## LiBa3Ru2O9 (space group Cmcm), (010) surface, ending in Ba over half a plane of Li2O2 and 4 O, from the bulk band edges
HSE06 results
valence band maximum below the vacuum level: 4.86 eV